DFT results

PBEsol gives RbAsO3 (Pm-3m, no. 221) an a-axis length of 3.878 angstrom, a density of 5.934 g/cm3, a mean nearest-neighbour (NN) spacing of 2.100 angstrom and a mean separation ⟨d⟩ between arsenic and its 6 closest neighbors of 1.939 angstrom.
PBEsol predicts that Ag substituting for Pt in orthorhombic PtSi (Pnma) (12.5% Ag) has an a-axis length of 5.618 angstrom, a b-axis lattice constant of 3.609 angstrom, a c-axis length of 5.954 angstrom, an average nearest-neighbor distance at the 10-coordinate dopant site of 2.696 angstrom and a lattice volume change on a per-atom basis of 1.328 %.
PBE predicts that CoNiSi4 (R-3m, no. 166) has an a-axis length of 3.803 angstrom and a c-axis length of 18.66 angstrom.
PBEsol gives V2N3 (P-3m1, no. 164) an a-axis length of 2.780 angstrom and a c-axis length of 6.195 angstrom.
PBE gives Hg_Al (6-fold site) in Ga2Al2SiO8 (Cm, no. 8) (1 out of 4) an a-axis length of 13.73 angstrom, a b-axis lattice constant of 2.954 angstrom, a c-axis length of 9.788 angstrom, an average nearest-neighbor distance at the 6-coordinate dopant site of 2.323 angstrom and a lattice volume change on a per-atom basis of 11.34 %.
LDA predicts that Ge3C (P3m1) has an a-axis length of 3.577 angstrom, a c-axis length of 12.00 angstrom, a density of 5.744 g/cm3, a mean nearest-neighbour (NN) spacing of 2.126 angstrom and a minimum nearest-neighbour distance of 1.974 angstrom.
r²SCAN predicts that Hf8C5 (R-3m) has an a-axis length of 6.543 angstrom, a c-axis length of 15.96 angstrom, a density of 12.53 g/cm3, a mean nearest-neighbour (NN) spacing of 2.267 angstrom and a mean separation ⟨d⟩ between hafnium and its 3 closest neighbors of 2.271 angstrom.
PBEsol gives ZrTi3O8 (Pm, no. 6) an a-axis length of 6.040 angstrom, a b-axis lattice constant of 3.790 angstrom and a c-axis length of 9.186 angstrom.
PBEsol gives Pt_Co in hcp cobalt (2.78% Pt substitution) an a-axis length of 2.469 angstrom, a c-axis length of 3.979 angstrom, an average nearest-neighbor distance at the 12-coordinate dopant site of 2.505 angstrom and a lattice volume change on a per-atom basis of 1.627 %.
PBE gives Sb substituting for Zn (site 2 of 6) in Zn6S5Te (P3m1) (1 in 18) an a-axis length of 3.972 angstrom, a c-axis length of 19.57 angstrom, an average nearest-neighbor distance at the 4-coordinate dopant site of 2.797 angstrom and a lattice volume change on a per-atom basis of 2.742 %.
PBE+D3(BJ) gives Sn_In (site 1 of 3) in In3GaSe4 (Pm, no. 6) (16.7% Sn substitution) an a-axis length of 6.854 angstrom, a b-axis lattice constant of 3.976 angstrom, a c-axis length of 8.627 angstrom, an average nearest-neighbor distance at the 4-coordinate dopant site of 2.731 angstrom and a lattice volume change on a per-atom basis of 0.832 %.
PBEsol gives Pb2Si3Ge5 (I-4m2) an a-axis length of 4.101 angstrom and a c-axis length of 29.60 angstrom.
PBEsol gives Co_Mn in L10 PtMn (1 out of 16) an a-axis length of 2.736 angstrom, a c-axis length of 3.691 angstrom, an average nearest-neighbor distance at the 12-coordinate dopant site of 2.681 angstrom and a lattice volume change on a per-atom basis of -0.515 %.
r²SCAN gives Hf5TiN6 (P4/mmm, no. 123) an a-axis length of 3.163 angstrom and a c-axis length of 13.47 angstrom.
PBEsol predicts that Hf_Sn in CuCrSnS4 (Imma, no. 74) (1 out of 4) has an a-axis length of 7.014 angstrom, a b-axis lattice constant of 7.231 angstrom, a c-axis length of 10.05 angstrom, an average nearest-neighbor distance at the 6-coordinate dopant site of 2.517 angstrom and a lattice volume change on a per-atom basis of -0.662 %.
PBE gives Na3PSe4 (P-421c) an a-axis length of 7.371 angstrom and a c-axis length of 7.437 angstrom.
PBEsol gives As_Ge (next to 3 Co and 6 Ti) in Ti3Co3Ge2Si (P3, no. 143) (1 out of 6) an a-axis length of 6.031 angstrom, a c-axis length of 3.719 angstrom, an average nearest-neighbor distance at the 9-coordinate dopant site of 2.513 angstrom and a lattice volume change on a per-atom basis of -0.185 %.
r²SCAN gives wurtzite MgTe (P63mc) an a-axis length of 4.573 angstrom, a c-axis length of 7.451 angstrom, a density of 3.739 g/cm3, a mean nearest-neighbour (NN) spacing of 2.797 angstrom and a minimum nearest-neighbour distance of 2.797 angstrom. In experiments on MgTe (P63mc), a = 4.53, c = 7.35 Å (wurtzite) and the density is 3.85 g/cm³ (wurtzite).
LDA predicts that As substituting for Si (next to 4 Pd, 2 Pt and 2 Si) in PtPdSi2 (Pmc21) (1 in 16) has an a-axis length of 3.543 angstrom, a b-axis lattice constant of 5.956 angstrom, a c-axis length of 5.531 angstrom, an average nearest-neighbor distance at the 8-coordinate dopant site of 2.636 angstrom and a lattice volume change on a per-atom basis of 0.965 %.
PBEsol predicts that P_Si in zinc blende silicon carbide (1 out of 27) has an a-axis length of 4.349 angstrom, an average nearest-neighbor distance at the 4-coordinate dopant site of 1.824 angstrom and a lattice volume change on a per-atom basis of -0.511 %.
PBEsol gives MgFeF4 (Cmmm, no. 65) an a-axis length of 6.693 angstrom, a b-axis lattice constant of 6.841 angstrom, a c-axis length of 3.026 angstrom, a density of 3.743 g/cm3, a mean nearest-neighbour (NN) spacing of 1.998 angstrom and a minimum nearest-neighbour distance of 1.984 angstrom.
PBEsol gives Ge5Si3 (P3m1, no. 156) an a-axis length of 3.933 angstrom and a c-axis length of 12.91 angstrom.
r²SCAN predicts that Al_Si (next to 4 Si and 8 Ti) in Ti4Si3Ge (Fmmm, no. 69) (8.33% Al substitution) has an a-axis length of 7.375 angstrom, a b-axis lattice constant of 7.647 angstrom, a c-axis length of 8.434 angstrom, an average nearest-neighbor distance at the 12-coordinate dopant site of 2.775 angstrom and a lattice volume change on a per-atom basis of 0.113 %.
rVV10 predicts that Zn substituting for Sc in Ge2Sc2Te5 (P-3m1) (1 in 8) has an a-axis length of 4.228 angstrom, a c-axis length of 17.32 angstrom, an average nearest-neighbor distance at the 6-coordinate dopant site of 3.306 angstrom and a lattice volume change on a per-atom basis of 0.134 %.
PBE gives a (010) slab of TiPtSi2 (~13 Å thick, indexed on the ordered crystal's axes) an a-axis length of 3.071 angstrom, a b-axis lattice constant of 5.982 angstrom, a mean nearest-neighbour (NN) spacing of 2.491 angstrom and a height difference Δz between the highest and lowest atoms of 11.80 angstrom.
r²SCAN predicts that O_C in TaWC (P3m1, no. 156) (1 out of 9) has an a-axis length of 3.095 angstrom, a c-axis length of 4.743 angstrom, an average nearest-neighbor distance at the 6-coordinate dopant site of 2.240 angstrom and a lattice volume change on a per-atom basis of 0.261 %.
PBEsol predicts that A-type cerium(III) oxide has an a-axis length of 3.789 angstrom and a c-axis length of 5.933 angstrom. In the lab, Ce2O3 (P-3m1) shows a = 3.88, c = 6.06 Å (D5_2 type, trigonal).
PBEsol predicts that Ga4Al2Sb3As3 (Cm) has an a-axis length of 7.241 angstrom, a b-axis lattice constant of 12.54 angstrom, a c-axis length of 7.248 angstrom, a density of 4.938 g/cm3, a mean nearest-neighbour (NN) spacing of 2.508 angstrom and a conventional-cell β of 109.4 °.
PBEsol gives Ni3Fe (Pmmn) an a-axis length of 3.996 angstrom, a b-axis lattice constant of 4.937 angstrom, a c-axis length of 4.285 angstrom, a density of 9.110 g/cm3, a mean nearest-neighbour (NN) spacing of 2.450 angstrom and a minimum nearest-neighbour distance of 2.447 angstrom.
PBEsol gives Ta_Si in SiGe (Pmma, no. 51) (1 out of 16) an a-axis length of 3.949 angstrom, a b-axis lattice constant of 3.946 angstrom, a c-axis length of 5.582 angstrom, an average nearest-neighbor distance at the 4-coordinate dopant site of 2.508 angstrom and a lattice volume change on a per-atom basis of 1.432 %.
PBE predicts that Sc2AlN3 (I4/mmm, no. 139) has an a-axis length of 3.125 angstrom, a c-axis length of 13.07 angstrom, a density of 4.135 g/cm3, a mean nearest-neighbour (NN) spacing of 2.103 angstrom and a minimum nearest-neighbour distance of 2.083 angstrom.
PBEsol gives Ga3AlO6 (Cm, no. 8) an a-axis length of 12.15 angstrom, a b-axis lattice constant of 3.005 angstrom, a c-axis length of 5.773 angstrom, a density of 5.395 g/cm3, a mean nearest-neighbour (NN) spacing of 1.857 angstrom and a conventional-cell β of 104.0 °.